Calculated properties

SiH₂I* on acac-precovered CoSi(100) (mixed Co–Si termination, 2.6 acac ligands/nm²), 1.56 nm² cell, acac: acetylacetonate
functional: r2SCAN+rVV10//rev-vdW-DF2
remark: the same calculation in rev-vdW-DF2 missed its lab check on clean surfaces; the slab's lower magnetic state isn't used; the clean surface's cell may differ in width
adsorption energy difference from the bare surface (positive if weaker): 1.60 eV